Simulation summary

Within r2SCAN meta-GGA, HfNb6C2N5 (Imm2) (at 4 GPa) is found to have a first-shell C bond distance (max.) of 2.228 Å and a volumetric strain of -1.308 %.
Within HSE06+D3, triclinic C20H16Br2 (P-1, #2) ((001) plane strained biaxially by -1.5%) is found to have a first-shell C bond distance (max.) of 1.484 Å and a strain perpendicular to the (001) plane of 0.597 %.
orthorhombic CuC2N3 (copper(I) dicyanamide) (Pnma, #62) (at 8 gigapascals) was studied in r2SCAN meta-GGA, where its first-shell C bond distance (max.) equals 1.282 Å and its volumetric strain equals -22.69 %.
C4H5N3O2 (P1) (at 8 GPa) was studied in HSE06+D3, where its first-shell C bond distance (max.) equals 1.387 Å and its volumetric strain equals -22.55 %.